First-principles data

- Y₂La₂Si₂O [I4/mmm, No. 139]: DFT-r2SCAN net magnetization 0.21 μ_B/atom
- Bi₆Zr₅Sc₅ [Amm2, No. 38]: DFT-r2SCAN bulk modulus B0 85 GPa
- Zn₃AgIr₂ [Cmmm, No. 65]: DFT-r2SCAN Ir 5d partial density of states at the Fermi level per eV per Ir atom 0.26, Ag 4d partial density of states at the Fermi level per eV per Ag atom 0.031, Zn 3d partial density of states at the Fermi level per eV per Zn atom 0.010
- Cu₂SrSbAs [P4/nmm, No. 129]: DFT-r2SCAN closest Cu–As contact distance 2.50 Å, closest Cu–Sb contact distance 2.62 Å, closest Sr–As contact distance 3.32 Å
- Sc2FeRh9 [P4/mmm]: DFT-r2SCAN elastic modulus c11 299 GPa, elastic modulus c12 174 GPa, elastic modulus c13 174 GPa, elastic modulus c33 300 GPa, elastic modulus c44 138 GPa, elastic modulus c66 139 GPa
- Ru₂CaKO₈ [P3̄m1, No. 164]: DFT-r2SCAN saturation magnetization 0.16 T, spin polarisation at the Fermi level 100 %
- NiTiGe₂ [P4/nmm, No. 129]: DFT-r2SCAN Ti 3d partial density of states at the Fermi level per eV per Ti atom 1.26, Ni 3d partial density of states at the Fermi level per eV per Ni atom 0.62, Ge 4s partial density of states at the Fermi level per eV per Ge atom 0.029, Ge 4p partial density of states at the Fermi level per eV per Ge atom 0.24
- FeF₂·2H₂O [C2/m, No. 12]: r²SCAN+U+rVV10 shifted to the HSE06 gap refractive index n (λ → ∞) 1.51, electronic dielectric constant 2.27, index of refraction at 589 nm 1.52, double refraction at long wavelengths 0.054, Δn(589 nm) 0.054, Abbe number Vd 72
- BaY4Te6 [Cmcm]: r²SCAN+rVV10 band center ε_5p − EF of occupied Te states -3.71 eV
- Y4GaCTe [Cmcm]: DFT-r2SCAN average interband ε₂ between 800 and 2500 nm 23
- YPb₂SbO₆ [C2/c, No. 15]: DFT-r2SCAN effective electron mass at 2° to the [101̄] direction 0.29 m₀, effective mass of electrons along the crystallographic b axis 0.60 m₀, effective electron mass at 2° to the [101] direction 0.65 m₀
- Al₂Nb₂Zr [P4/mbm, No. 127]: DFT-r2SCAN bulk modulus B0 145 GPa